First-principles data

clean (110) surface of GaSb, neutral Te atom on Sb's site, slab model with a 1.58 nm² lateral cell by r2SCAN+rVV10 -> mean length of the Te atom's bonds to the host (in the top atomic layer) 2.70 Å, mean length of the Te atom's bonds to the host (in the second atomic layer) 2.74 Å, mean length of the Te atom's bonds to the host (in the third atomic layer) 2.77 Å, mean length of the Te atom's bonds to the host (in the fourth atomic layer) 2.75 Å, mean length of the Te atom's bonds to the host (in the sixth atomic layer) 2.74 Å